Simulation summary

Calculations on an O atom (bonded to 2 In and 2 Zn at 1.97 to 2.27 Å) in amorphous indium zinc oxide with an atomic In:Zn ratio of 2:1 (sample 3, generated by quenching, no defect introduced) with DFT-r2SCAN (remark: such values missed their lab check; a learned potential made the glass) yield a quadrupole coupling C_Q of ¹⁷O of 3.85 MHz and a field-gradient asymmetry η of 0.83. Calculations on an O atom (bonded to 1 In and 2 Ga; 2.53 Å from the defect) at an O vacancy (charge +2; the missing O was bonded to 2 Ga and 1 Zn; nearest metals Ga at 2.0 Å, Ga at 2.3 Å, Ga at 2.6 Å, Zn at 2.7 Å and In at 3.4 Å) in amorphous In-Ga-Zn-O (In:Ga:Zn = 1:4:1) with DFT-r2SCAN (remark: such values missed their lab check; a learned potential made the glass; includes a lasting rearrangement of the glass) yield a quadrupole coupling C_Q of ¹⁷O of 4.82 MHz and a field-gradient asymmetry η of 0.62. Calculations on an O atom (bonded to 2 In and 2 Zn; to 2 In and 1 Zn without the defect; 3.86 Å from the defect) at interstitial H (charge -1; as a hydroxyl; nearest metals Zn at 2.5 Å, In at 2.5 Å, Zn at 2.5 Å, In at 2.6 Å and Zn at 2.6 Å) in amorphous InGaZnO<sub>4</sub> cooled from the melt at 3 K/ps with LAK on r2SCAN geometries (remark: such values missed their lab check; a learned potential made the glass; it may ionize in a larger cell; metals trap two of the electrons, and in HSE06 such forms are almost never as stable as charge +1; includes a lasting rearrangement of the glass) yield a quadrupole coupling C_Q of ¹⁷O of -3.06 MHz. Calculations on an O atom (bonded to 2 In and 1 Ga; 2.95 Å from the defect) at an O vacancy with one H 2.7 Å away (charge -1; as H on metal; the missing O was bonded to 2 In and 2 Zn; the metals nearest to the vacant site are In at 1.7 Å, Zn at 1.9 Å, In at 2.0 Å, Zn at 2.7 Å and Ga at 3.6 Å) in amorphous In-Ga-Zn-O (In:Ga:Zn = 5:1:6) with LAK on r2SCAN geometries (remark: such values missed their lab check; a learned potential made the glass; it may ionize in a larger cell; metals trap two of the electrons, and in HSE06 such forms are almost never as stable as charge +1) yield a quadrupole coupling C_Q of ¹⁷O of 4.79 MHz. Calculations on an O atom (bonded to 4 Zn; 3.88 Å from the defect) at an O vacancy (charge +2; the missing O was bonded to 1 Ga and 3 Zn; nearest metals Zn at 2.2 Å, Ga at 2.3 Å, Zn at 2.5 Å, Zn at 2.6 Å and Ga at 3.1 Å) in amorphous In-Ga-Zn-O (In:Ga:Zn = 1:3:6) with DFT-r2SCAN (remark: such values missed their lab check; a learned potential made the glass; includes a lasting rearrangement of the glass) yield a quadrupole coupling C_Q of ¹⁷O of 2.28 MHz and a field-gradient asymmetry η of 0.36. Calculations on an O atom (bonded to 2 In and 1 Ga at 1.84 to 2.16 Å) in amorphous In-Ga oxide (In:Ga = 1:2) (defect-free, quenched sample 7) with HSE06 on r2SCAN geometries (remark: such values missed their lab check; a learned potential made the glass) yield a quadrupole coupling C_Q of ¹⁷O of 5.98 MHz. With LAK on r2SCAN geometries, we obtain for an O atom (bonded to 2 In and 2 Zn; 3.24 Å from the defect) at an O vacancy (charge 0; the missing O was bonded to 1 In and 2 Zn; nearest metals Zn at 1.6 Å, Zn at 1.6 Å, In at 2.1 Å, Zn at 2.8 Å and In at 3.0 Å) in amorphous In-Ga-Zn-O (In:Ga:Zn = 1:1:2) (remark: such values missed their lab check; a learned potential made the glass) a quadrupole coupling C_Q of ¹⁷O of -2.07 MHz. Calculations on an O atom (bonded to 2 In and 1 Ga; 3.27 Å from the defect) at an O vacancy (charge +2; the missing O was bonded to 3 Ga; nearest metals Ga at 2.2 Å, Ga at 2.3 Å, Ga at 2.3 Å, Ga at 3.4 Å and In at 3.4 Å) in amorphous indium gallium oxide with an atomic In:Ga ratio of 1:5 with DFT-r2SCAN (remark: such values missed their lab check; a learned potential made the glass; the sign means little, as η is near 1) yield a quadrupole coupling C_Q of ¹⁷O of 5.37 MHz and a field-gradient asymmetry η of 0.94. Calculations on an O atom (bonded to 3 In and 1 Zn; 3.85 Å from the defect) at an O vacancy with one H 2.1 Å away (charge -1; as H on metal; the missing O was bonded to 2 In and 1 Ga; the metals nearest to the vacant site are Ga at 1.5 Å, In at 1.7 Å, In at 2.3 Å, Ga at 3.8 Å and In at 3.9 Å) in amorphous In-Ga-Zn-O (In:Ga:Zn = 2:1:1) with DFT-r2SCAN (remark: such values missed their lab check; a learned potential made the glass; metals trap two of the electrons, and in HSE06 such forms are almost never as stable as charge +1) yield a quadrupole coupling C_Q of ¹⁷O of -1.80 MHz and a field-gradient asymmetry η of 0.14. Calculations on an O atom (bonded to 2 In and 1 Ga; 3.83 Å from the defect) at an O vacancy holding one H (charge -1; as H on metal; the missing O was bonded to 1 In and 2 Ga; nearest metals Ga at 1.6 Å, In at 1.7 Å, Ga at 2.1 Å, In at 3.5 Å and In at 3.6 Å) in amorphous In-Ga-Zn-O (In:Ga:Zn = 4:1:1) with DFT-r2SCAN (remark: such values missed their lab check; a learned potential made the glass; it may ionize in a larger cell; metals trap two of the electrons, and in HSE06 such forms are almost never as stable as charge +1) yield a quadrupole coupling C_Q of ¹⁷O of 5.01 MHz and a field-gradient asymmetry η of 0.80. Calculations on an O atom (bonded to 1 In and 2 Ga; to 2 In and 2 Ga without the defect; 3.07 Å from the defect) at an O vacancy with one H 2.3 Å away (charge -1; as H on metal; the missing O was bonded to 1 In, 2 Ga and 1 Zn; the metals nearest to the vacant site are Ga at 1.6 Å, In at 1.7 Å, Ga at 2.5 Å, Zn at 2.6 Å and In at 3.7 Å) in amorphous In-Ga-Zn-O (In:Ga:Zn = 1:2:1) with DFT-r2SCAN (remark: such values missed their lab check; a learned potential made the glass; metals trap two of the electrons, and in HSE06 such forms are almost never as stable as charge +1) yield a quadrupole coupling C_Q of ¹⁷O of 4.20 MHz and a field-gradient asymmetry η of 0.53. Calculations on an O atom (bonded to 4 Zn; 3.16 Å from the defect) at an O vacancy (charge +2; the missing O was bonded to 1 In and 3 Zn; nearest metals Zn at 1.7 Å, Zn at 1.9 Å, Zn at 2.5 Å, In at 2.7 Å and Zn at 3.3 Å) in amorphous indium zinc oxide with an atomic In:Zn ratio of 1:5 with DFT-r2SCAN (remark: such values missed their lab check; a learned potential made the glass; includes a lasting rearrangement of the glass; the sign means little, as η is near 1) yield a quadrupole coupling C_Q of ¹⁷O of 3.09 MHz and a field-gradient asymmetry η of 0.99.